Simulation summary

Mg₂Be₄SeS₅ in P1 by PBEsol -> static relative permittivity 8
2H-tin disulfide in P3̄m1, [112̄0] axis strained by +1.6%, remaining dimensions unchanged by vdW-DF2 -> strain energy 1.822 meV/atom, applied uniaxial stress (σ > 0 for tension) 1.419 GPa
Mg2Zn2S3Se in P3m1, +2% uniaxial strain along [11-20], other dimensions held by r2SCAN -> mean nearest-neighbour distance 2.391 angstrom, minimum first-shell distance around Zn 2.345 angstrom, longest center-to-vertex distance in the Zn coordination polyhedron 2.468 angstrom
TiNbMoAl in P4mm, applied [001]–[110] shear of +3.6% by PBEsol -> density of states N(E) averaged over approximately EF ± 0.2 eV 0.489 states/eV per atom, Fermi-surface average of vF 2.901 10⁵ m/s, strain energy 5.175 meV/atom, shearing stress (τ) 2.796 GPa
InB5P6 in R3 by PBEsol -> B0 137 GPa
Au₂B in Pnnm by HISS -> calculated energy band gap 0.0 eV
MgAgInSn in P3m1 by optB86b-vdW -> heat of formation 0.0 eV per atom
ScInN2 in Pmm2 by PBEsol -> B0 194 GPa